Simulation summary

1. monoclinic hafnium oxide in P2_1/c, monoclinic, pair made of a Lu-for-Hf substitution and a Ti-for-Hf substitution (Lu_Hf–Ti_Hf), charge +1, spin 1, about C1 symmetry, nucleus: Hf with 7 O at 2.03 to 2.21 Å, 4.46 Å from the atom with the most spin: PBEsol on HSE06 geometries (remark: hardly checked against measurements for such a metal; the isotropic part lacks core polarization) isotropic hyperfine coupling constant of ¹⁷⁷Hf -6.42 MHz, ¹⁷⁷Hf anisotropic hyperfine parameter b (A∥ = a + 2b) 0.46 MHz